According to DFT-HSE06, the (010) monoclinic Ge3Se2Te surface (P21/m, monoclinic) (10.1 Å thick film) has a calculated smallest direct gap of 0.931 eV.
At the HISS+SOC level, the (10-10) hexagonal gold rhodium oxide AuRhO2 surface (P63/mmc, hexagonal) (5.3 Å thick film) shows a calculated electronic band gap of 1.31 eV.